Simulation summary

compound; system; functional; remark; segregation energy relative to a substitutional site in bulk Mo (negative = favorable segregation) [eV]
Pt at the bcc Mo Σ13 (510)[001] symmetric tilt boundary; solute at the Mo site with the most free volume, 1 atom per 0.76 nm²; DFT (r2SCAN); this method missed its lab check; -1.01